potassium lithium mercury telluride KLiHgTe2 (space group I-4m2)
functional: PBEsol
lowest optical phonon frequency at Γ (imaginary shown as negative): 48.31 1/cm

chalcopyrite copper aluminum diselenide (space group I-42d), (100) plane strained biaxially by -2%
functional: r2SCAN
lowest optical phonon frequency at Γ (imaginary shown as negative): 60.73 1/cm
mean electronic dielectric constant ε∞: 6.952
directionally averaged long-wavelength refractive index: 2.637
measured: unstrained CuAlSe2 (I-42d): electronic permittivity = 6.3 (298 K, from refractive index squared); unstrained CuAlSe2 (chalcopyrite, I-42d): refractive index = 2.6

intermetallic Mn2FeSn (space group F-43m)
functional: HSE06
lowest optical phonon frequency at Γ (imaginary shown as negative): 121.7 1/cm

rubidium potassium palladium carbide RbKPdC2 (space group P3m1)
functional: MACE-MPA-0 (machine-learned potential)
lowest optical phonon frequency at Γ (imaginary shown as negative): 54.40 1/cm

ordered In0.75Al0.25Bi (space group Pm)
functional: PET-MAD-S 1.6 (machine-learned potential)
lowest optical phonon frequency at Γ (imaginary shown as negative): 24.90 1/cm

Ta3TiV2C6 (space group P4mm)
functional: PET-OMat-S (machine-learned potential)
lowest optical phonon frequency at Γ (imaginary shown as negative): 90.47 1/cm

cesium sodium cadmium fluoride Cs2NaCdF6 (space group Fm-3m), at 4 gigapascals
functional: vdW-DF-C09
lowest optical phonon frequency at Γ (imaginary shown as negative): 79.80 1/cm

intermetallic Ta5Rh (space group P4/mmm), (001) plane strained biaxially by +1%
functional: PBEsol
lowest optical phonon frequency at Γ (imaginary shown as negative): 71.06 1/cm